formula & case & method & remark & reactive adsorption energy relative to the gas-phase molecule (negative = exothermic) [eV] \\
\hline
Si2H6 adsorbed on bare AlN(10-10) & coverage 1.08 per nm², reacted: split into Si2H4 (on N) and 2 × H (on Al), 2 Si-H bonds opened & HSE06-D3//r2SCAN+rVV10 & not checked against measurements; other products may be lower & -4.79 \\
dicobalt hexacarbonyl tert-butylacetylene adsorbed on bare monoclinic HfO2(-111) & coverage 0.76 per nm², reacted: 3 of its O on 1 Hf, 1 of its Co on 1 O, rearranged, and in the adsorbate 1 Co-C bond opened and 1 C-C and 2 Co-C bonds formed & ωB97M-V//r2SCAN+rVV10 & not checked against measurements; other products may be lower & -2.35 \\
3-hexyne adsorbed on Si(100)-(2×1), with one H on each dimer atom & coverage 0.85 per nm², reacted: 2 of its C on 1 Si, inserted into a surface bond, and in the surface 1 Si-Si bond opened & ωB97M-V//r2SCAN+rVV10 & not checked against measurements; other products may be lower & -1.94 \\
adsorbed ClF$_{3}$ on amorphous InGaZnO$_{4}$ at an OH coverage of 6.9 groups per nm² & coverage 0.86 per nm², reacted: split into OF2Cl (with O from the surface, on In) and F (on In), 1 Cl-F bond opened & HSE06-D3//r2SCAN+rVV10 & not checked against measurements; one small patch, and a learned potential made the glass; the surface is metastable, as it has a lower form; other products may be lower & -2.20 \\
Ru(acac)3 adsorbed on bare W(110) & coverage 0.67 per nm², reacted: split into RuC10H14O4 (on W) and C5H7O2 (on W), 2 Ru-O bonds opened & rev-vdW-DF2 & the same calculation in r2SCAN+rVV10 missed its lab check; other products may be lower & -6.63 \\
Hf(NMe2)4 adsorbed on bare TiN(111), ending in Ti & coverage 0.68 per nm², reacted: split into HfC8H23N4 (on Ti) and H (on Ti), 2 C-H bonds opened and 1 Hf-H bond formed & rev-vdW-DF2 & the same calculation in r2SCAN+rVV10 missed its lab check; other products may be lower & -6.69 \\
hydroxylated wurtzite ZnO(10$\bar{1}$0) with 3.0 terminal OH, 3.0 bridging OH and 3.0 H$_{2}$O per nm², with NF$_{3}$ adsorbed & coverage 0.75 per nm², reacted: split into NO (with O from the surface, unbound), 2 × F (unbound) and F (on Zn), 3 F-N bonds opened & ωB97M-V//r2SCAN+rVV10 & not checked against measurements; other products may be lower & -3.67 \\
MoF$_{6}$ on unpassivated RuAl(110) & coverage 1.00 per nm², reacted: split into MoF5 (on Al and Ru) and F (on Al and Ru), 1 Mo-F bond opened & rev-vdW-DF2 & the same calculation in r2SCAN+rVV10 missed its lab check; other products may be lower & -3.29 \\
adsorbed MoOCl$_{4}$ on bare Ru(0001) & coverage 0.99 per nm², reacted: split into MoOCl (on Ru) and 3 × Cl (on Ru), 3 Mo-Cl bonds opened & rev-vdW-DF2 & the same calculation in r2SCAN+rVV10 missed its lab check & -5.86 \\
F$_{2}$ adsorbed at the a-Si$_{3}$N$_{4}$ surface with 4.3 nm⁻² NH$_{2}$ and 4.3 nm⁻² NH & coverage 0.86 per nm², reacted: split into 2 × F (on Si), 1 F-F bond opened & r2SCAN+rVV10 & not checked against measurements; one small patch, and a learned potential made the glass; the surface is metastable, as it has a lower form & -5.67 \\
AlCl3 adsorbed on GaN(10-10), with one OH on each top Ga and one H on each top N & coverage 1.01 per nm², reacted: split into AlOHCl2 (with OH from the surface, on O) and Cl (on Ga), 1 Al-Cl bond opened & RPBE-D3//r2SCAN+rVV10 & not checked against measurements; counts from the monomer, though the vapour can be largely dimers; other products may be lower & -2.23 \\
SiMe2(NMe2)2 adsorbed on hydroxylated anatase TiO2(001), with 4.7 terminal OH per nm² & coverage 0.78 per nm², reacted: SiC6H19N2 (with H from the surface, unbound) & RPBE-D3//r2SCAN+rVV10 & not checked against measurements; the real surface's reconstruction is left out; other products may be lower & -1.49 \\
SiH(NMe2)3 adsorbed on bare CoSi2(111), ending in a Si-Co-Si trilayer & coverage 0.91 per nm², reacted: split into SiC6H18N3 (on Co and Si) and H (on Co), 1 Si-H bond opened & rev-vdW-DF2 & not checked against measurements; other products may be lower & -2.26 \\
F$_{2}$ on unpassivated MgO(100) & coverage 0.71 per nm², reacted: split into 2 × F (on Mg), 1 F-F bond opened & HSE06-D3//r2SCAN+rVV10 & not checked against measurements & -4.17 \\
NF$_{3}$ on the pristine bixbyite Y$_{2}$O$_{3}$ (111) surface & coverage 0.52 per nm², reacted: split into NOF (with O from the surface, on Y) and 2 × F (on Y), 2 F-N bonds opened & rev-vdW-DF2//r2SCAN+rVV10 & not checked against measurements; other products may be lower & -6.14 \\
HfI4 adsorbed on bare α-MoO3(010) & coverage 0.77 per nm², reacted: its Hf on 2 O, 1 of its I on 1 O, rearranged, and in the adsorbate 1 I-I bond formed & r2SCAN+rVV10 & not checked against measurements; electrons probably enter the slab's conduction band, so it's sensitive to the cell and method; other products may be lower & -0.67 \\
atomic Cl adsorbed on zinc-blende ZnS(110), with one H2S for each top Zn, a third of them split into SH and H & coverage 0.82 per nm², reacted: on 1 Zn, H2S came loose from the slab, and in the surface 1 S-Zn bond opened & RPBE-D3//r2SCAN+rVV10 & not checked against measurements; the surface is metastable, as it has a lower form; other products may be lower & -1.67 \\
acetic acid adsorbed on amorphous SiO2 with 4.1 Si-CH3 per nm² & coverage 0.69 per nm², reacted: C3H7O2 (with CH3 from the surface, on Si) & HSE06-D3//r2SCAN+rVV10 & not checked against measurements; one small patch, and a learned potential made the glass; other products may be lower & -1.07 \\
F2 adsorbed on bare Pt(111) & coverage 0.94 per nm², reacted: split into 2 × F (on Pt), 1 F-F bond opened & r2SCAN+rVV10 & this method missed its lab check & -4.14 \\
AlMe3 adsorbed on fluorinated α-Al2O3(0001), with 5.1 terminal F and 5.1 bridging F per nm² & coverage 0.73 per nm², reacted: split into AlC2H6 (on F) and CH3 (on Al), 1 Al-C bond opened & rev-vdW-DF2//r2SCAN+rVV10 & not checked against measurements; counts from the monomer, though the vapour can be largely dimers; other products may be lower & -2.17 \\
adsorbed Br$_{2}$ on bare Rh(111) & coverage 1.01 per nm², reacted: split into 2 × Br (on Rh), 1 Br-Br bond opened & rev-vdW-DF2 & the same calculation in r2SCAN+rVV10 missed its lab check & -4.30 \\
atomic H on the Cl-terminated Ge(111) surface, with every outermost Ge atom capped by one Cl & coverage 0.80 per nm², reacted: HCl (with Cl from the surface, unbound) & ωB97M-V//r2SCAN+rVV10 & not checked against measurements; other products may be lower & -1.16 \\
N$_{2}$O on unpassivated NiAl(110) & coverage 1.08 per nm², reacted: split into N2 (on Ni) and O (on Al and Ni), 1 N-O bond opened & rev-vdW-DF2 & the same calculation in r2SCAN+rVV10 missed its lab check; other products may be lower & -3.73 \\
SiH$_{2}$Cl$_{2}$ on the pristine bixbyite In$_{2}$O$_{3}$ (111) surface & coverage 0.56 per nm², reacted: split into SiH2Cl (on O) and Cl (on In), 1 Si-Cl bond opened & HSE06-D3//r2SCAN+rVV10 & not checked against measurements; other products may be lower & -3.18 \\
SiH$_{2}$Cl$_{2}$* on hexagonal La$_{2}$O$_{3}$(0001) hydroxylated to 10.0 OH per nm² & coverage 0.83 per nm², reacted: split into SiH2 (on O) and 2 × Cl (on La), 2 Si-Cl bonds opened & HSE06-D3//r2SCAN+rVV10 & not checked against measurements; one of several forms of this termination; the surface is metastable, as it has a lower form; other products may be lower & -3.62 \\
F$_{2}$ on an isolated monolayer of WSe$_{2}$ & coverage 0.66 per nm², reacted: split into 2 × F (on Se), 1 F-F bond opened & r2SCAN+rVV10 & not checked against measurements & -2.04 \\
SiCl4 adsorbed on InP(100)-(2×2), ending in P dimers with one H each & coverage 0.72 per nm², reacted: split into SiCl3 (on P) and Cl (on In), 1 Si-Cl bond opened & r2SCAN+rVV10 & not checked against measurements; other products may be lower & -0.77 \\
ClF3 adsorbed on Si0.5Ge0.5(100), with OH on each dimer's Si and H on its Ge, on alternate sides of the row & coverage 0.82 per nm², reacted: split into Cl (on Si) and 3 × F (on Si), 3 Cl-F bonds opened & HSE06-D3//r2SCAN+rVV10 & not checked against measurements; one random arrangement of the alloy; other products may be lower & -11.23 \\
SiH2Cl2 adsorbed on bare Ni(111) & coverage 1.20 per nm², reacted: split into SiHCl (on Ni), H (on Ni) and Cl (on Ni), 1 Si-H and 1 Si-Cl bonds opened & r2SCAN+rVV10 & this method missed its lab check & -2.85 \\
TiCl$_{4}$ adsorbed on hydroxylated monoclinic ZrO$_{2}$(001) with 7.5 × 10¹⁴ bridging OH per cm² & coverage 0.93 per nm², reacted: split into TiCl3 (on O and Zr) and Cl (on Zr), 1 Ti-Cl bond opened & rev-vdW-DF2//r2SCAN+rVV10 & not checked against measurements; other products may be lower & -1.68 \\
HBr adsorbed on bare Co(0001) & coverage 1.19 per nm², reacted: split into Br (on Co) and H (on Co), 1 Br-H bond opened & r2SCAN+rVV10 & this method missed its lab check; other products may be lower & -2.60 \\
hexafluoroacetylacetone (enol) adsorbed on bare RuO2(110) & coverage 0.85 per nm², reacted: split into C5HO2F6 (on Ru) and H (on O), 1 O-H bond opened & r2SCAN+rVV10 & this method missed its lab check; the slab's magnetism is unchecked; the slab's magnetism is probably much exaggerated; other products may be lower & -2.92 \\